bare Cu(111) slab, tetrakis(ethylmethylamido)hafnium adsorbed on a full inhibitor layer of pyridine (bound by pyridine → C5H4N* + ½ H2; 4.7 per nm²), less one molecule per cell,, 1.48 nm² periodic slab model; transition-state theory on optB88-vdW//r2SCAN+rVV10 (remark: not checked against measurements; with estimated vibrations); Arrhenius Ea for molecular desorption at 250 °C: 1.20 eV; log10 of the rate coefficient for molecular desorption in s⁻¹ at 150 °C: 6.2; log10 of the rate coefficient for molecular desorption in s⁻¹ at 250 °C: 8.9; log10 of the rate coefficient for molecular desorption in s⁻¹ at 350 °C: 10.7
bare Ir(111) slab, tricarbonyl(trimethylenemethane)ruthenium adsorbed, 1.02 nm² periodic slab model; transition-state theory on r2SCAN+rVV10 (remark: the adsorbed molecule has a nearly broken bond); Arrhenius Ea for molecular desorption at 250 °C: 3.57 eV; log10 of the frequency factor for molecular desorption in s⁻¹ at 250 °C: 18.7; log10 of the rate coefficient for molecular desorption in s⁻¹ at 150 °C: -23.9; log10 of the rate coefficient for molecular desorption in s⁻¹ at 250 °C: -15.7; log10 of the rate coefficient for molecular desorption in s⁻¹ at 350 °C: -10.2; log10 of the rate coefficient for molecular desorption in s⁻¹ at 450 °C: -6.2
bare Ru(0001), (2,4-dimethylpentadienyl)(ethylcyclopentadienyl)ruthenium adsorbed on a full inhibitor layer of aniline (bound by aniline → C6H6N* + ½ H2; 1.9 per nm²), less one molecule per cell,, 1.57 nm² cell; transition-state theory on optB88-vdW//r2SCAN+rVV10 (remark: not checked against measurements; with estimated vibrations); Arrhenius Ea for molecular desorption at 250 °C: 1.26 eV; log10 of the rate coefficient for molecular desorption in s⁻¹ at 150 °C: 3.0; log10 of the rate coefficient for molecular desorption in s⁻¹ at 250 °C: 5.9; log10 of the rate coefficient for molecular desorption in s⁻¹ at 350 °C: 7.8
amorphous SiO2 surface with an OH density of 4.1 nm⁻², bis(ethylcyclopentadienyl)ruthenium adsorbed on a full inhibitor layer of tris(dimethylamino)(methyl)silane (bound by SiMe(NMe2)3 + H* → SiC5H15N2* + C2H7N; 1.4 per nm²), less one molecule per cell,, 1.45 nm² periodic slab model; transition-state theory on rev-vdW-DF2//r2SCAN+rVV10 (remark: not checked against measurements; one patch of a glass that a learned potential made; the slab has a lower form; with estimated vibrations); Arrhenius Ea for molecular desorption at 250 °C: 0.95 eV; log10 of the rate coefficient for molecular desorption in s⁻¹ at 150 °C: 6.9; log10 of the rate coefficient for molecular desorption in s⁻¹ at 250 °C: 9.1; log10 of the rate coefficient for molecular desorption in s⁻¹ at 350 °C: 10.5
native oxide of Co metal (wurtzite CoO(0001) model, 5.7 bridging OH groups per nm²), aniline adsorbed, 1.40 nm² periodic slab model; transition-state theory on optB88-vdW//r2SCAN+rVV10 (remark: not checked against measurements; includes a rearrangement of the surface; this method nearly closes the oxide's gap); Arrhenius Ea for molecular desorption at 250 °C: 1.48 eV; log10 of the rate coefficient for molecular desorption in s⁻¹ at 150 °C: 0.3; log10 of the rate coefficient for molecular desorption in s⁻¹ at 250 °C: 3.7; log10 of the rate coefficient for molecular desorption in s⁻¹ at 350 °C: 6.0; log10 of the rate coefficient for molecular desorption in s⁻¹ at 450 °C: 7.6
bare W(110) slab, WCl5 adsorbed on a full inhibitor layer of acetylacetone (enol) (bound by Hacac → C5H7O2* + ½ H2; 2.7 per nm²), less one molecule per cell,, 1.48 nm² periodic slab model; transition-state theory on r2SCAN+rVV10 (remark: not checked against measurements; with estimated vibrations); Arrhenius Ea for molecular desorption at 400 °C: 6.00 eV; log10 of the frequency factor for molecular desorption in s⁻¹ at 400 °C: 17.6; log10 of the rate coefficient for molecular desorption in s⁻¹ at 250 °C: -40.3; log10 of the rate coefficient for molecular desorption in s⁻¹ at 400 °C: -27.4; log10 of the rate coefficient for molecular desorption in s⁻¹ at 550 °C: -19.2
chlorinated monoclinic HfO2(-111), with 2.3 terminal Cl and 6.9 bridging Cl per nm², butanethiol adsorbed, 1.31 nm² cell; transition-state theory on r2SCAN+rVV10 (remark: not checked against measurements; includes the strain of a crowded layer); Arrhenius Ea for molecular desorption at 250 °C: 0.42 eV; log10 of the frequency factor for molecular desorption in s⁻¹ at 250 °C: 16.9; log10 of the rate coefficient for molecular desorption in s⁻¹ at 150 °C: 11.9; log10 of the rate coefficient for molecular desorption in s⁻¹ at 250 °C: 12.9
amorphous Al2O3 surface with an OH density of 7.2 nm⁻², MoCl5 adsorbed on a full inhibitor layer of bis(dimethylamino)dimethylsilane (bound by SiMe2(NMe2)2 + H* → SiC4H12N* + C2H7N; 1.8 per nm²), less one molecule per cell,, 1.11 nm² periodic slab model; transition-state theory on rev-vdW-DF2//r2SCAN+rVV10 (remark: not checked against measurements; one patch of a glass that a learned potential made; the slab has a lower form; with estimated vibrations); Arrhenius Ea for molecular desorption at 400 °C: 1.51 eV; log10 of the rate coefficient for molecular desorption in s⁻¹ at 250 °C: 3.4; log10 of the rate coefficient for molecular desorption in s⁻¹ at 400 °C: 6.7; log10 of the rate coefficient for molecular desorption in s⁻¹ at 550 °C: 8.7
bare Co(0001) slab, HfCl4 adsorbed on a full inhibitor layer of (dimethylamino)trimethylsilane (bound by SiMe3(NMe2) → SiC5H14N* + ½ H2; 2.0 per nm²), 1.47 nm² periodic slab model; transition-state theory on optB88-vdW//r2SCAN+rVV10 (remark: not checked against measurements; it binds more strongly between the inhibitors; with estimated vibrations); Arrhenius Ea for molecular desorption at 250 °C: 0.67 eV; log10 of the rate coefficient for molecular desorption in s⁻¹ at 150 °C: 8.5; log10 of the rate coefficient for molecular desorption in s⁻¹ at 250 °C: 10.0; log10 of the rate coefficient for molecular desorption in s⁻¹ at 350 °C: 11.0
bare Mo(110) slab, MoCl5 adsorbed on a full inhibitor layer of bis(dimethylamino)dimethylsilane (bound by SiMe2(NMe2)2 → SiC6H17N2* + ½ H2; 2.0 per nm²), 1.54 nm² periodic slab model; transition-state theory on optB88-vdW//r2SCAN+rVV10 (remark: not checked against measurements; the adsorbed precursor is ionized, so this holds only at about one per cell; with estimated vibrations); Arrhenius Ea for molecular desorption at 400 °C: 2.36 eV; log10 of the rate coefficient for molecular desorption in s⁻¹ at 250 °C: -6.0; log10 of the rate coefficient for molecular desorption in s⁻¹ at 400 °C: -0.8; log10 of the rate coefficient for molecular desorption in s⁻¹ at 550 °C: 2.4
amorphous WO3 with 4.1 OH/nm² (model of the native oxide on W), HfCl4 adsorbed on a full inhibitor layer of (dimethylamino)trimethylsilane (bound by SiMe3(NMe2) + H* → SiC3H9* + C2H7N; 2.7 per nm²), less one molecule per cell,, 1.46 nm² periodic slab model; transition-state theory on optB88-vdW//r2SCAN+rVV10 (remark: not checked against measurements; one patch of a glass that a learned potential made; with estimated vibrations); Arrhenius Ea for molecular desorption at 250 °C: 1.15 eV; log10 of the rate coefficient for molecular desorption in s⁻¹ at 150 °C: 4.0; log10 of the rate coefficient for molecular desorption in s⁻¹ at 250 °C: 6.6; log10 of the rate coefficient for molecular desorption in s⁻¹ at 350 °C: 8.4
amorphous Ta2O5 surface with an OH density of 4.7 nm⁻², trimethoxy(propyl)silane adsorbed, 1.27 nm² periodic slab model; transition-state theory on optB88-vdW//r2SCAN+rVV10 (remark: not checked against measurements; one patch of a glass that a learned potential made; the slab has a lower form); Arrhenius Ea for molecular desorption at 250 °C: 1.60 eV; log10 of the rate coefficient for molecular desorption in s⁻¹ at 150 °C: 2.6; log10 of the rate coefficient for molecular desorption in s⁻¹ at 250 °C: 6.2; log10 of the rate coefficient for molecular desorption in s⁻¹ at 350 °C: 8.7; log10 of the rate coefficient for molecular desorption in s⁻¹ at 450 °C: 10.4
amorphous Si3N4 with 4.3 NH2 and 4.3 NH per nm², dicarbonyl(cyclopentadienyl)(ethyl)ruthenium adsorbed on a full inhibitor layer of acetic acid (bound by AcOH + NH2* → C2H3O2* + NH3; 4.3 per nm²), 1.16 nm² cell; transition-state theory on HSE06-D3(BJ)//r2SCAN+rVV10 (remark: not checked against measurements; one patch of a glass that a learned potential made; the slab has a lower form; with estimated vibrations); Arrhenius Ea for molecular desorption at 250 °C: 0.72 eV; log10 of the rate coefficient for molecular desorption in s⁻¹ at 150 °C: 9.3; log10 of the rate coefficient for molecular desorption in s⁻¹ at 250 °C: 11.0; log10 of the rate coefficient for molecular desorption in s⁻¹ at 350 °C: 12.1
bare NiSi(010), in the setting Pnma, whose b is the shortest axis, MoCl5 adsorbed on a full inhibitor layer of aniline (bound by aniline → C6H6N* + H*; 2.7 per nm²), 1.13 nm² cell; transition-state theory on optB88-vdW//r2SCAN+rVV10 (remark: not checked against measurements; the slab has a lower form; with estimated vibrations); Arrhenius Ea for molecular desorption at 400 °C: 2.16 eV; log10 of the rate coefficient for molecular desorption in s⁻¹ at 250 °C: -3.3; log10 of the rate coefficient for molecular desorption in s⁻¹ at 400 °C: 1.4; log10 of the rate coefficient for molecular desorption in s⁻¹ at 550 °C: 4.3
clean Si0.5Ge0.5(100)-p(2×2) with buckled dimers, methylsilane adsorbed, 1.22 nm² periodic slab model; transition-state theory on HSE06-D3(BJ)//r2SCAN+rVV10 (remark: not checked against measurements; one random arrangement of the alloy); Arrhenius Ea for molecular desorption at 250 °C: 0.65 eV; log10 of the rate coefficient for molecular desorption in s⁻¹ at 150 °C: 7.9; log10 of the rate coefficient for molecular desorption in s⁻¹ at 250 °C: 9.4; log10 of the rate coefficient for molecular desorption in s⁻¹ at 350 °C: 10.4; log10 of the rate coefficient for molecular desorption in s⁻¹ at 450 °C: 11.1
clean (100)-oriented TiN surface, bis(cyclopentadienyl)ruthenium adsorbed on a full inhibitor layer of 3-hexyne (bound by hexyne → C6H9* + ½ H2; 2.8 per nm²), less one molecule per cell,, 1.78 nm² periodic slab model; transition-state theory on r2SCAN+rVV10 (remark: not checked against measurements; with estimated vibrations); Arrhenius Ea for molecular desorption at 250 °C: 0.82 eV; log10 of the frequency factor for molecular desorption in s⁻¹ at 250 °C: 16.3; log10 of the rate coefficient for molecular desorption in s⁻¹ at 150 °C: 6.5; log10 of the rate coefficient for molecular desorption in s⁻¹ at 250 °C: 8.4; log10 of the rate coefficient for molecular desorption in s⁻¹ at 350 °C: 9.6
hydroxylated m-ZrO2(-111) slab carrying 4.5 bridging OH per nm², tricarbonyl(trimethylenemethane)ruthenium adsorbed on a full inhibitor layer of aniline (bound by aniline + OH* → C6H6N* + H2O; 2.3 per nm²), less one molecule per cell,, 1.33 nm² periodic slab model; transition-state theory on r2SCAN+rVV10 (remark: not checked against measurements; with estimated vibrations); Arrhenius Ea for molecular desorption at 250 °C: 0.94 eV; log10 of the frequency factor for molecular desorption in s⁻¹ at 250 °C: 16.9; log10 of the rate coefficient for molecular desorption in s⁻¹ at 150 °C: 5.7; log10 of the rate coefficient for molecular desorption in s⁻¹ at 250 °C: 7.9; log10 of the rate coefficient for molecular desorption in s⁻¹ at 350 °C: 9.3